Task: estimate the r2SCAN result for Ni<sub>2</sub>Sc<sub>3</sub> (3-1-24) (R-3) (spin polarisation off).
Answer: work function 3.39 eV

Task: estimate the r2SCAN result for the (20-21) surface of PdPtBi2 (P-3m1).
Answer: work function 4.25 eV

Task: estimate the r2SCAN+rVV10 result for the (10-1) surface of Sc4ZrO (C2/c).
Answer: work function 3.44 eV

Task: estimate the r2SCAN result for Zn<sub>2</sub>PtHf (150) (Cmcm).
Answer: work function 3.96 eV

Q: What does r2SCAN give for CoTc<sub>3</sub> (20-21) (P6<sub>3</sub>/mmc)?
A: The work function is 4.88 eV.

Task: estimate the PBEsol result for W5Si3-type pentavanadium trisilicide (411).
Answer: work function 4.33 eV

Task: estimate the r2SCAN result for PbCd<sub>2</sub>As<sub>4</sub> (001) (Pnma).
Answer: work function 4.74 eV

Task: estimate the r2SCAN result for IrMo<sub>2</sub>B<sub>2</sub> (010) (Pnnm).
Answer: work function 5.22 eV

Q: What does r2SCAN+rVV10 give for Sc<sub>3</sub>SbTe<sub>2</sub> (01-12) (R-3m)?
A: The work function is 3.86 eV.

Task: estimate the PBEsol result for the (103) surface of ScTi9N9 (P-1).
Answer: work function 2.91 eV

Task: estimate the r2SCAN result for PdSr<sub>2</sub>Ge<sub>3</sub> (110) (Fmmm).
Answer: work function 3.40 eV

Task: estimate the r2SCAN result for Zn<sub>3</sub>Y<sub>4</sub>Li (100) (I4/mmm).
Answer: work function 3.52 eV

Task: estimate the r2SCAN result for Ag<sub>5</sub>PtLa<sub>6</sub> (132) (Cmmm).
Answer: work function 2.98 eV

Q: What does r2SCAN give for In<sub>2</sub>Au<sub>4</sub>La (101) (I4/mmm)?
A: The work function is 4.39 eV.

Q: What does r2SCAN give for L12 Pt<sub>3</sub>Mg (111)?
A: The work function is 4.82 eV.

Task: estimate the r2SCAN result for SnPtZr<sub>6</sub> (210) (Pm-3).
Answer: work function 3.76 eV